DFT results

HISS gives a near-interface Ge dangling bond with two Si and one Ge back-bonds at SiO2 on strain-relaxed Si0.5Ge0.5(001) (0.5 Å into the Si0.5Ge0.5 from interface 2, total charge +1, reaction: Ge-H → bare Ge + H in a nearby bond) (remark: one path at one site in one model; the same calculation in HSE06 missed its lab check) a transition-state energy relative to the neutral passivated site and a hole at the Si0.5Ge0.5 valence-band maximum of 2.56 eV.